Simulation summary

AlPt4 (space group I4/m)
functional: r2SCAN+rVV10
DOS near E_F (about ±0.4 eV): 0.857 states/eV per atom

WCdAl2 (space group I4/mmm)
functional: r2SCAN+SOC
DOS near E_F (about ±0.4 eV): 0.125 states/eV per atom

Mo9W2Nb (space group Immm), ε_biax = -1.5% in the (010) plane
functional: r2SCAN+SOC
DOS near E_F (about ±0.4 eV): 0.526 states/eV per atom
E_strained − E_unstrained: 10.86 meV per atom
average of the two in-plane principal stresses (tension taken as positive): -7.394 GPa

Sc8Zr2MgZn (space group I4/mmm)
functional: r2SCAN+SOC
DOS near E_F (about ±0.4 eV): 1.274 states/eV per atom

TaTiGe2As2 (space group P4mm)
functional: DFT-PBEsol
DOS near E_F (about ±0.4 eV): 0.283 states/eV per atom
maximum zone-centre phonon frequency ω_max of the modelled cell: 316.2 cm⁻¹

AuAgRh2Hf8 (space group I4/mmm), ε_biax = -2% in the (110) plane
functional: DFT-PBEsol
DOS near E_F (about ±0.4 eV): 0.604 states/eV per atom
E_strained − E_unstrained: 10.31 meV per atom
average of the two in-plane principal stresses (tension taken as positive): -4.323 GPa

PdTeSe (space group P2_1/c), +1.6% strain along [010], no Poisson relaxation
functional: DFT (LDA)
DOS near E_F (about ±0.4 eV): 0.526 states/eV per atom

NbScSi (space group P4/nmm)
functional: DFT-PBEsol
DOS near E_F (about ±0.4 eV): 0.786 states/eV per atom

Au2SbTe (space group Cm)
functional: N12
DOS near E_F (about ±0.4 eV): 0.444 states/eV per atom

NbSiSe (space group P4/nmm)
functional: optPBE-vdW
DOS near E_F (about ±0.4 eV): 0.456 states/eV per atom

Zr6C (space group P-31m)
functional: r2SCAN+SOC
DOS near E_F (about ±0.4 eV): 0.898 states/eV per atom

MnW5Si2 (space group P-4m2)
functional: DFT-HSE06
DOS near E_F (about ±0.4 eV): 0.357 states/eV per atom
shear modulus (VRH average): 151.7 GPa
VRH Young's modulus: 388.5 GPa
maximum zone-centre phonon frequency ω_max of the modelled cell: 376.4 cm⁻¹
Voigt-Reuss-Hill Poisson ratio ν_VRH: 0.281
isotropic aggregate V_P: 5.735 km s⁻¹

VLuS4 (space group C2/c), in the LuNbS4 lattice
functional: BEEF-vdW
DOS near E_F (about ±0.4 eV): 0.269 states/eV per atom

Sn2Te2S (space group C2/m)
functional: rVV10
DOS near E_F (about ±0.4 eV): 0.519 states/eV per atom
maximum zone-centre phonon frequency ω_max of the modelled cell: 164.9 cm⁻¹

Ag2Cu2Ni (space group Cm)
functional: mBEEF
DOS near E_F (about ±0.4 eV): 0.519 states/eV per atom
alloy formation enthalpy from the I4/m parent compounds NiCu4 and NiAg4: 76.69 meV per atom

LiSe3S5 (space group P1)
functional: rVV10
DOS near E_F (about ±0.4 eV): 0.281 states/eV per atom
shear modulus (VRH average): 9.45 GPa
VRH Young's modulus: 25.26 GPa
maximum zone-centre phonon frequency ω_max of the modelled cell: 612.4 cm⁻¹
alloy formation enthalpy from the C2/m parent compounds LiSe8 and LiS8: 13.49 meV per atom
Voigt-Reuss-Hill Poisson ratio ν_VRH: 0.337